{"compound": "HfRuZnZr", "space_group": "I4/mmm", "method": "MS-PBEl", "calculated band gap [eV]": 0.00}
{"compound": "PtPd2", "space_group": "Cmcm", "system": "on the lattice of PtNi2", "method": "WC", "calculated band gap [eV]": 0.00}